DFT results

- GaN (gallium nitride), Ca–H complex (Ca(Ga)–H(i)), charge +1, spin 1/2, about C1 symmetry, nucleus: H with 1 N at 1.02 Å, part of the defect, 4.76 Å from the atom with the most spin: HSE06 ¹H isotropic hyperfine coupling constant 0.34 MHz, axial component b of the ¹H hyperfine tensor (with A∥ = a + 2b) 0.67 MHz, site spin magnetisation (Voronoi-cell integration) 0.000 electrons
- a-InGaO (In:Ga = 3:1), In atom (bonded to 6 O; 3.97 Å from the defect) at an O vacancy (charge 0; the missing O was bonded to 2 In and 1 Ga; nearest metals In at 1.9 Å, In at 2.1 Å, Ga at 2.1 Å, In at 3.4 Å and In at 3.5 Å): r2SCAN (remark: such values missed their lab check, which had only other elements; a learned potential made the glass; it may ionize in a larger cell) ¹¹⁵In nuclear quadrupole coupling constant (C_Q) 149 MHz, asymmetry ηQ of the quadrupole coupling tensor 0.47
- reaction RhCp(CO)2* → Rh(CO)2* + (Cp)* on Rh(100): RPBE//rev-vdW-DF2 (remark: an adsorbate's ring lies on the surface, and has nearly left its metal) intrinsic activation energy of the surface step, from the adsorbed reactant 0.03 eV
- beta-SiC, C–N complex (CSi–NC), 3C polytype, charge +1, C3v symmetry, local vibrational mode: the only one, 2-fold degenerate: RPBE at r2SCAN's lattice (remark: may lie within the host's longitudinal optical band) harm. freq. 1000 cm⁻¹